compound; system; functional; remark; result
single ZrS2 sheet placed on a single polar sheet of CuGaP2Se6; ZrS2(√3×√3)/polar layer(1×1), interlayer twist 30°, polar layer strained to commensurability, its Cu-free face at the interface, its dipole away from the interface; r2SCAN+rVV10; not checked against measurements; "binding energy between the layers 16.57 meV/Å²; interlayer distance between facing atomic planes 3.150 angstrom; electrostatic potential offset of the upper vacuum from the lower vacuum -0.445 V; net electron transfer from the polar layer into ZrS2 3.06 ×10¹² cm⁻²"
bilayer of HfSSe (S-Hf-Se from the bottom) on HfSSe (Se-Hf-S from the bottom) sliding from AcB CbA to AcB AcB stacking; stacking listed bottom to top, anions in uppercase; rev-vdW-DF2; "not checked against measurements; sensitive to the choice of valence shells"; "interlayer binding energy (in AcB AcB stacking) 18.79 meV/Å²; sliding barrier (out of AcB AcB stacking) 28.97 meV per unit cell; sliding barrier per area (out of AcB AcB stacking) 2.477 meV/Å²; sliding barrier (out of AcB CbA stacking) 2.97 meV per unit cell; peak interlayer shear stress (out of AcB AcB stacking) 457 MPa"
AbA/BaB/AbA-stacked 3-layer MoSe2; stacking listed bottom to top, anions in uppercase; rev-vdW-DF2; "not checked against measurements; sensitive to the choice of valence shells"; binding energy per interface between layers 22.97 meV/Å²
van der Waals heterostructure of monolayer GaSe on polar monolayer In2Te3 (α-In2Se3 structure); 2×2 GaSe on the tetrahedral side of a √3×√3 polar layer strained to match, 30° twist, P toward GaSe; rev-vdW-DF2; "not checked against measurements; sensitive to the choice of valence shells"; "binding energy between the layers 12.26 meV/Å²; interlayer distance between facing atomic planes 3.570 angstrom"
two α-In2Se3-type Al2Te3 layers, the upper one fourfold side up and the lower one fourfold side down, sliding from AbBcA BaCcB to AbBcA CbAaC stacking; stacking listed bottom to top, anions in uppercase; LDA; "not checked against measurements; the LDA lacks long-range dispersion"; binding energy between the layers 10.57 meV/Å²
antiparallel bilayer of H-WTe2 sliding from AbA BaB to AbA CbC stacking; stacking listed bottom to top, anions in uppercase; rev-vdW-DF2; "not checked against measurements; sensitive to the choice of valence shells"; "E_b per unit area between layers stacked AbA BaB 24.02 meV/Å²; activation energy for sliding away from AbA BaB stacking 50.98 meV per unit cell; interlayer sliding barrier per unit area starting from the AbA BaB configuration 4.722 meV/Å²; E_barrier (sliding from AbA CbC) 2.04 meV per unit cell; maximum interlayer shear stress for sliding out of AbA BaB stacking 850 MPa"
6-layer WS2 stacked AbA BcB CaC BcB AbA BcB from bottom to top; stacking listed bottom to top, anions in uppercase; r2SCAN+rVV10; not checked against measurements; binding energy per interface between layers 22.39 meV/Å²
a parallel bilayer of MgI2 sliding from AbC AbC to AbC BcA stacking; sites lettered from the bottom, anions in capitals; LDA; "not checked against measurements; the LDA lacks long-range dispersion"; interlayer binding energy in AbC AbC stacking 7.37 meV/Å²
single BN sheet placed on a single polar sheet of CuInP2Se6; √7×√7 supercell stacked on 1×1 with a 19° rotation, lattice mismatch taken up by the polar layer, whose dipole points towards the BN on its side with Cu; rev-vdW-DF2; "not checked against measurements; sensitive to the choice of valence shells"; "binding energy between the layers 15.96 meV/Å²; interlayer distance between facing atomic planes 3.440 angstrom"
monolayer HfS2 on a polar monolayer of α-In2Se3-type Ga2S3; 1×1 on 1×1 cells, the polar layer strained to fit, the polar layer's dipole towards HfS2, which lies on its fourfold side; rev-vdW-DF2; "not checked against measurements; this method probably binds layers somewhat too strongly"; binding energy between the layers 17.73 meV/Å²
ZrSSe on SnS2 with the Se plane at the interface (Se-Zr-S upward), sliding from AbC AcB to AbC BaC stacking; stacking sequence read from the bottom up, capital letters denote anions, lattice-matched by strain; rev-vdW-DF2; "not checked against measurements; sensitive to the choice of valence shells"; "interlayer binding energy per area in AbC BaC stacking 18.46 meV/Å²; ΔE_slide out of the AbC BaC stacking configuration 21.09 meV per unit cell; ΔE_b/A for sliding out of AbC BaC stacking 1.784 meV/Å²; ΔE_slide out of the AbC AcB stacking configuration 10.50 meV per unit cell; maximum restoring shear stress for interlayer sliding away from AbC BaC stacking 396 MPa"
bilayer of GaSe-type Ga2SSe (Se-Ga-Ga-S from the bottom) on HfS2 sliding from AbC AbbA to AbC BccB stacking; stacking sequence read from the bottom up, capital letters denote anions, lattice-matched by strain; LDA; "not checked against measurements; the LDA lacks long-range dispersion"; interlayer binding energy (in AbC AbbA stacking) 10.94 meV/Å²
antiparallel-stacked SnS2 bilayer (interlayer sliding, AbC AcB → AbC BaC); ε_xx = ε_yy = -2%, atomic planes listed from the bottom, A/B/C for anions and a/b/c for cations; optB86b-vdW; "not checked against measurements; this method probably binds layers somewhat too strongly"; "binding energy between the layers 20.09 meV/Å²; sliding energy barrier 16.32 meV per unit cell; interlayer sliding barrier per unit area 1.458 meV/Å²"
4-layer GaSe slab in the AbbA/CaaC/AbbA/BaaB stacking order; stacking listed bottom to top, anions in uppercase; LDA; "not checked against measurements; the LDA lacks long-range dispersion"; binding energy per interface between layers 8.85 meV/Å²
monolayer HfS2 on a polar monolayer of CuInP2Se6; √3×√3 on 1×1 cells, rotated by 30°, the polar layer strained to fit, the polar layer's dipole away from HfS2, which lies on its side without the Cu; r2SCAN+rVV10; not checked against measurements; "binding energy between the layers 17.09 meV/Å²; interlayer distance between facing atomic planes 3.170 angstrom; electrostatic potential offset of the upper vacuum from the lower vacuum -0.438 V; net electron transfer from the polar layer into HfS2 2.21 ×10¹² cm⁻²"
bilayer of GaSe-type GaInSe2 (Se-In-Ga-Se from the bottom) on SnSe2 sliding from AbC AbbA to AbC BccB stacking; stacking sequence read from the bottom up, capital letters denote anions, lattice-matched by strain; LDA; "not checked against measurements; the LDA lacks long-range dispersion"; interlayer binding energy (in AbC AbbA stacking) 11.40 meV/Å²